First-principles data

compound, space group, case, method, remark, result
YHSe2, -, "neutral Se vacancy (3-fold site) in a sheet, 32-atom cell", r²SCAN+D3(BJ)-ATM, doubtful, ionization potential 6.4 eV
Ir3Ru, #166, "(11-20) surface, 8.1 Å thick", TM, -, density of states within about 0.2 eV of the Fermi level 1.251 states/eV per atom
Ir2P3N, P21, -, r²SCAN, -, energy of formation -0.4 eV per atom
AgCdCuS4Si, #82, "Sb_Cd defect, 1-in-4 replacement", PBEsol, doubtful, substitution energy 2.2 eV